{"compound": "HfZrTaTe6", "space_group": "Cm", "method": "DFT-r2SCAN", "density of electronic states g(E) within roughly 0.4 eV on either side of the Fermi level [states/eV per atom]": 0.431}
{"compound": "tetragonal MgTi2O4", "space_group": "I4_1/amd", "system": "Pb incorporated on the Ti sublattice, substituted fraction x = 1/8", "method": "DFT-PBEsol", "density of electronic states g(E) within roughly 0.4 eV on either side of the Fermi level [states/eV per atom]": 0.489, "degree of spin polarisation around E_F [%]": 2.57, "net spin magnetization integrated over the cell [μB]": 0.664, "largest local magnetic moment (spin contribution) [μB]": 0.126}
{"compound": "monoclinic Ru5Rh4Pt", "space_group": "Pm", "system": "neutral missing Ru atom (site 4 of 5), 40 atoms/cell", "method": "DFT-PBEsol", "density of electronic states g(E) within roughly 0.4 eV on either side of the Fermi level [states/eV per atom]": 1.128}
{"compound": "orthorhombic HfWTi2O8", "space_group": "Cmmm", "method": "SG4", "density of electronic states g(E) within roughly 0.4 eV on either side of the Fermi level [states/eV per atom]": 0.539}
{"compound": "HfFeCoGa", "space_group": "F-43m", "system": "Ni substituting for Co, 1 in 8", "method": "DFT-r2SCAN", "density of electronic states g(E) within roughly 0.4 eV on either side of the Fermi level [states/eV per atom]": 0.456}
{"compound": "tetragonal Nb3Te2", "space_group": "I4/mmm", "system": "neutral missing Nb atom (9-fold site), 25 atoms/cell", "method": "vdW-DF-cx", "density of electronic states g(E) within roughly 0.4 eV on either side of the Fermi level [states/eV per atom]": 0.635}
{"compound": "orthorhombic Y5Pt2Ag", "space_group": "Fmmm", "system": "Ir incorporated on the Pt sublattice, substituted fraction x = 1/8", "method": "DFT-r2SCAN", "density of electronic states g(E) within roughly 0.4 eV on either side of the Fermi level [states/eV per atom]": 0.943}
{"compound": "hexagonal SrZnGa", "space_group": "P6_3/mmc", "system": "Cd incorporated on the Zn sublattice, substituted fraction x = 1/8", "method": "DFT-HSE06", "density of electronic states g(E) within roughly 0.4 eV on either side of the Fermi level [states/eV per atom]": 0.481}
{"compound": "orthorhombic RuCoNi2Si8", "space_group": "Fmmm", "system": "Zn incorporated on the Ni sublattice, substituted fraction x = 1/4", "method": "DFT (LDA)", "density of electronic states g(E) within roughly 0.4 eV on either side of the Fermi level [states/eV per atom]": 0.254}
{"compound": "orthorhombic Sr2Zn4Ga3Ge", "space_group": "C222", "system": "neutral Zn-on-Ga antisite (5-fold site), 30 atoms/cell", "method": "DFT-PBEsol", "density of electronic states g(E) within roughly 0.4 eV on either side of the Fermi level [states/eV per atom]": 0.374}
{"compound": "monoclinic ZnPt17Si9", "space_group": "Cm", "method": "DFT-r2SCAN", "density of electronic states g(E) within roughly 0.4 eV on either side of the Fermi level [states/eV per atom]": 0.128}
{"compound": "tetragonal Zr2RhNiCu2In2", "space_group": "P-4m2", "system": "neutral missing Rh atom, 32 atoms/cell", "method": "DFT-r2SCAN", "density of electronic states g(E) within roughly 0.4 eV on either side of the Fermi level [states/eV per atom]": 0.535}
{"compound": "Ta3WMo8", "space_group": "P1", "system": "neutral Mo vacancy (site 7 of 8), 24-atom cell", "method": "DFT-HSE06", "density of electronic states g(E) within roughly 0.4 eV on either side of the Fermi level [states/eV per atom]": 0.500}
{"compound": "orthorhombic Sc3Te4", "space_group": "Pbam", "system": "Br incorporated on the Te sublattice (4-fold site), substituted fraction x = 1/16", "method": "r2SCAN+SOC", "density of electronic states g(E) within roughly 0.4 eV on either side of the Fermi level [states/eV per atom]": 0.448}
{"compound": "monoclinic NbTe2", "space_group": "C2/m", "system": "Au substituting for Nb (site 2 of 2), 1 in 9", "method": "DFT-HSE06", "density of electronic states g(E) within roughly 0.4 eV on either side of the Fermi level [states/eV per atom]": 0.389}
{"compound": "InSb-IV", "space_group": "Cmcm", "method": "DFT-PBEsol", "remark": "doubtful", "density of electronic states g(E) within roughly 0.4 eV on either side of the Fermi level [states/eV per atom]": 0.365}